DFT results

Within r2SCAN meta-GGA, vanadium (V, which isn't a vacancy) on Hf's site in monoclinic HfO2 [P21/c] (in its lowest form at each charge) (remark: the supercell may bias an open shell's anisotropy; not checked against measurements) is found to have a biaxial strain coefficient of the formation energy ((001) plane, tensile strain positive) in charge state -1, Fermi energy at the valence-band maximum of 29 meV/% and a first derivative of the defect formation energy with respect to tensile strain, [100] uniaxial stress, q = -1, Fermi level pinned at the top of the valence band of -30 meV/%.

An Y atom occupying an Al lattice site (YAl) in alpha-Al2O3 [R-3c] (lowest-energy configuration for each charge state) was studied in HSE06 hybrid DFT (remark: the supercell may bias an open shell's anisotropy; not checked against measurements), where its biaxial strain coefficient of the formation energy ((001) plane, tensile strain positive) in charge state +1, Fermi energy at the valence-band maximum equals -339 meV/%, its lowest slope of formation energy vs. tensile strain among defect orientations, uniaxial stress along [100], charge +1, Fermi level at the valence band maximum equals -143 meV/% and its strain coefficient of the formation energy (tension positive) for uniaxial loading along [100] with free lateral relaxation, most positive over orientations, charge +1, Fermi level at EV equals -95 meV/%.

Within HSEsol, a Li atom occupying a Zn lattice site adjacent to a Sn atom occupying an In lattice site (LiZn–SnIn) in InGaZnO4 (indium gallium zinc oxide) [P2/m] (cation-ordered structure, lowest-energy configuration for each charge state) (remark: the pair may not be bound; the supercell may bias an open shell's anisotropy; not checked against measurements) is found to have a biaxial strain coefficient of the formation energy ((001) plane, tensile strain positive) in charge state +1, Fermi energy at the valence-band maximum of 72 meV/% and a first derivative of the defect formation energy with respect to tensile strain, [100] uniaxial stress, q = +1, Fermi level pinned at the top of the valence band of 16 meV/%.

Within DD-r2SCAN, an Ir interstitial (Ir(i)) in alpha-quartz O2Si (lowest-energy configuration for each charge state) (remark: the supercell may bias an open shell's anisotropy; not checked against measurements) is found to have a dE_f/dε for biaxial strain in the (001) plane, tension positive, q = 0 of -96 meV/%, a strain derivative of the defect formation energy for uniaxial stress along [100] (tensile strain positive), charge state 0, minimum over defect orientations of -55 meV/% and a strain sensitivity of the defect formation energy under [100] uniaxial tensile stress, signed maximum over orientations (q = 0) of -31 meV/%.